optB88-vdW//rev-vdW-DF2 run on the reaction Ru(cymene)(chd)* + O* → Ru(cyclo[CH2CHCHCHCHCH])(cymene)* + OH* on Ru(0001), chd: 1,3-cyclohexadiene, cymene: p-cymene (remark: the same calculation in rev-vdW-DF2 missed its lab check) finished: activation barrier with respect to the separately adsorbed reactants = 1.70 eV
RPBE//rev-vdW-DF2 run on reaction CHCHCHC(CH)CHC* + O* → CCHCHC(CH)CHC* + OH* on the Rh(111) surface finished: activation barrier with respect to the separately adsorbed reactants = 1.50 eV
rev-vdW-DF2 run on reaction CH₃C(O)O* + O* → CH₂C(O)O* + OH* on the Mo(321) surface (remark: this method missed its lab check) finished: activation barrier with respect to the separately adsorbed reactants = 1.22 eV
rev-vdW-DF2 run on the reaction cyclo[CCHCHCHCHCH]* + O* → cyclo[CCCHCHCHCH]* + OH* on Ir(211) (remark: this method missed its lab check) finished: activation barrier with respect to the separately adsorbed reactants = 1.60 eV